Calculated properties

With ωB97X-D3(BJ), we obtain for the transition state of the gas-phase ligand exchange TaH(CH3)2Cl2 + SiH4 → TaH2(CH3)Cl2 + SiH3CH3 (singlet path) a length of the breaking Ta–C bond of 2.34 Å, a Mayer bond order of the breaking Ta–C bond of 0.61, a length of the breaking Si–H bond of 1.64 Å, a Mayer bond order of the breaking Si–H bond of 0.45, a r(Ta–H) for the bond being formed of 1.85 Å and a MBO(Ta···H) for the bond being formed of 0.45.